HSE gives missing O atom with F added, near the boundary of amorphous Al<sub>2</sub>O<sub>3</sub> on amorphous InGaZnO<sub>4</sub> (at a depth of 2.5 Å in amorphous InGaZnO<sub>4</sub> from interface 2) (remark: one site in one model; includes a wider rearrangement of the stack; not checked against measurements) a F dissociation energy to interstitial F 6.3 Å into a-InGaZnO<sub>4</sub>, E<sub>F</sub> at the CBM of a-InGaZnO<sub>4</sub> of 0.99 eV.